First-principles data

crystal	space group	case	method	result
CrPI	No. 160	nanosheet, number of layers: 2	rev-vdW-DF2	mean distance to the nearest neighbour 2.503 Å; height between the outermost atoms 9.211 Å; mean spacing of the layers 6.137 Å
Y<sub>2</sub>Sc<sub>3</sub>N<sub>5</sub>(010) surface	No. 71	film thickness 7.0 Å	PBEsol	mean distance to the nearest neighbour 2.247 Å; distance between the film's outermost nuclei 4.595 Å; shortest distance between two atoms 2.206 Å
MgBi(11-20) surface	No. 187	film thickness 9.1 Å	PBEsol	mean distance to the nearest neighbour 3.007 Å; distance between the film's outermost nuclei 6.798 Å; shortest distance between two atoms 2.957 Å
Fe<sub>2</sub>CoNi(110) surface	No. 47	film thickness 6.2 Å	PBE	mean distance to the nearest neighbour 2.417 Å; distance between the film's outermost nuclei 4.210 Å; shortest distance between two atoms 2.361 Å
rocksalt tin antimonide(001) surface	-	film thickness 9.3 Å	PBE	mean distance to the nearest neighbour 3.027 Å; distance between the film's outermost nuclei 6.135 Å; shortest distance between two atoms 2.987 Å
niobium(IV) oxide(100) surface	No. 12	film thickness 6.2 Å	PBE	mean distance to the nearest neighbour 1.919 Å; distance between the film's outermost nuclei 5.885 Å; shortest distance between two atoms 1.800 Å
cubic zinc telluride(110) surface	-	film thickness 15.0 Å	PBEsol	mean distance to the nearest neighbour 2.599 Å; distance between the film's outermost nuclei 13.25 Å; shortest distance between two atoms 2.571 Å
beta-gallium monoselenide	-	nanosheet, number of layers: 4	PBE+D3(BJ)	mean distance to the nearest neighbour 2.467 Å; height between the outermost atoms 28.78 Å; mean spacing of the layers 7.983 Å
arsenic	No. 64	nanosheet, number of layers: 5	PBE+D3(BJ)	mean distance to the nearest neighbour 2.485 Å; height between the outermost atoms 24.09 Å; mean spacing of the layers 5.415 Å
PbSnNF	Pmm2	sheet, 2 layers	rev-vdW-DF2	mean distance to the nearest neighbour 2.273 Å; height between the outermost atoms 7.713 Å; mean spacing of the layers 5.145 Å
RuCuAl4	P4/nmm	(100) surface, 10.3 Å film	PBE	mean distance to the nearest neighbour 2.488 Å; distance between the film's outermost nuclei 8.468 Å; shortest distance between two atoms 2.446 Å
ScVB<sub>2</sub>(100) surface	No. 31	film thickness 9.2 Å	PBEsol	mean distance to the nearest neighbour 2.006 Å; distance between the film's outermost nuclei 8.183 Å; shortest distance between two atoms 1.711 Å